Calculated properties

formula; space group; system; functional; remark; result; experiment
Ti2WB6(11-21) surface; P6/mmm; slab: large; learned potential, on a structure that it relaxed and DFT didn't; -; "E_ads(Cl) from an ML potential on its own relaxed geometry without DFT relaxation -1.36 eV; ML-potential ΔE_ads(OH) on the ML-relaxed, not DFT-relaxed, structure -1.16 eV; MLIP adsorption energy of Cl relative to that of OH (MLIP-relaxed structure, no DFT relaxation) -0.20 eV"; -
Ti6C5O; P4/mmm; -; r2SCAN; -; bulk modulus B0 258 GPa; -
Lu4Co7Ga; R-3m; H at an interstitial site (H_{i}); r2SCAN; -; "H binding energy (one added atom) 0.18 eV; partial atomic volume of a single added H atom -0.5 Å3; change in total magnetic moment of the cell on adding one H atom -1.55 μB"; -
MgZnAl2As2Te2; P-421m; -; HSE06; -; calculated band gap 2.45 eV; -
La2Ni2Si; Cmcm; -; PBEsol; -; "ρ 6.72 g/cm^3; signed distance to the hull of all other phases (positive above) 87 meV atom⁻¹; Fermi-level density of states 0.71 per eV per atom"; -
calcite-type gallium borate; -; -; HSE06 with spin-orbit coupling where it matters, at 300 K; -; n-type DOS effective mass md* at the HSE06 level 0.67 m_e; -
Cs2AgSbTe4; Fddd; -; r2SCAN; -; E_f -0.61 eV per atom; -
Ti12Co14Al33; P4/mmm; -; r2SCAN; -; volume 13.7 Å³ per atom; -
lead uranate; Pbcm; -; r2SCAN; -; bulk modulus B0 86 GPa; -
BaThW4Si4C2; P4/mmm; -; PBEsol; -; "ρ 10.48 g/cm^3; signed distance to the hull of all other phases (positive above) 77 meV atom⁻¹; Fermi-level density of states 0.42 per eV per atom"; -
cobalt monogermanide; Pnma; -; r2SCAN; -; volume 13.1 Å³ per atom; -
CuAu2Zn2Ga; P-3m1; (11-20) surface; r2SCAN; -; energy of hydrogen adsorption with the regularized-restored SCAN (r²SCAN) functional 0.08 eV; -
Y2Zr7O2N8(0001) surface; R-3m; -; r2SCAN; -; γ_surf 0.20 J/m^2; -
Cu4ScSe4; P-3m1; -; r2SCAN; -; "ρ 5.95 g/cm^3; signed distance to the hull of all other phases (positive above) 65 meV atom⁻¹; cohesive energy 3.92 eV per atom; Fermi-level density of states 0.34 per eV per atom"; -
C6H5O3N; P21; -; r2SCAN+rVV10; -; magnetic moment per atom 0.00 μB/atom; -
WMo2B2; P4/mbm; slab: large; RPBE; −1.61 eV on another face; E_ads(O) from RPBE -1.32 eV; -
K2Na2Bi2Si2O7(CO3)2; C2; -; r2SCANh; -; E_f -2.06 eV per atom; -
Sr2YW2N6(001) surface; I4/mmm; -; r2SCAN; -; electron work function 1.18 eV; -
Cs3Ga2AsSe3; Pnma; -; r2SCAN+rVV10; -; magnetic moment per atom 0.00 μB/atom; -
calcium scandate(001) surface; Pnma; -; r2SCAN; -; "ionisation energy I at the semilocal level 6.11 eV; E_vac − E_CBM (semilocal DFT) 2.08 eV"; -
ZrVReO8; P21; -; G₀W₀@r2SCAN (with r2SCAN's spin-orbit coupling added); -; "calculated lowest direct energy gap at the G0W0 level including spin–orbit interaction 3.56 eV; calculated offset of the smallest direct gap above the band gap in G0W0 with SOC 0.02 eV"; -
Mg3In4Se9; C2; (10-3) surface; r2SCAN+rVV10; -; E_vac − E_VBM 5.90 eV; -
LaFe3Pt2(10-10) surface; P6/mmm; -; r2SCAN; -; γ_surf 1.49 J/m^2; -
cesium hydroxide; Cmc21; -; r2SCAN; -; magnetic moment per atom 0.00 μB/atom; -
fcc Ir; Fm-3m; -; r2SCAN; -; bulk modulus B0 380 GPa; bulk modulus 358 GPa (298 K)
Ni12Zn4Ga8C; Cmmm; spin-unpolarized; r2SCAN; -; E_f -0.17 eV per atom; -
Li2HoYTe4; P2/m; -; r2SCAN; -; "ρ 5.62 g/cm^3; signed distance to the hull of all other phases (positive above) 37 meV atom⁻¹"; -
Nb8Si11As5; Pmm2; -; r2SCAN; -; magnetic moment per atom 0.00 μB/atom; -
Y2CI2; P-3m1; -; r2SCAN+rVV10; -; magnetic moment per atom 0.00 μB/atom; -
Ag10AuTc(PO4)4; I-4; -; r2SCAN; -; volume 14.8 Å³ per atom; -
BaCuScTe2S; Cmcm; -; HSE06+D3; -; calculated band gap 0.89 eV; -
Hf3TaWSi3N(2-1-12) surface; P-31m; -; PBEsol; -; electron work function 4.03 eV; -